DFT results

Formula	Space group	System	Method	Result
Ti6In2O	Fm-3m	-	DFT-HSE06	calculated minimum vertical gap between the valence and conduction bands 0.35 eV; calculated E<sub>g</sub>^SOC 0.32 eV
Al<sub>4</sub>LaNi<sub>2</sub>Zn	Immm, #71	helium at an interstitial site	DFT-r2SCAN	binding energy of a single interstitial He atom -2.17 eV; relaxation volume of one He interstitial 9.4 Å³; difference in total cell magnetic moment (with minus without one interstitial He atom) 0.00 μ_B
CuZn2AlSe4	I-42m	-	DFT-HSE06	average volume per atom 22.6 Å3/atom
chalcopyrite As<sub>2</sub>BeSn	-	gap: HSE06, wavelength: 589, thickness: 500	an independent-particle absorption spectrum (r2SCAN, shifted to HSE06's gap)	calculated absorption onset relative to the band gap 0.72 eV; optical constant n at 589 nm 3.91; birefringence at 589 nm 0.228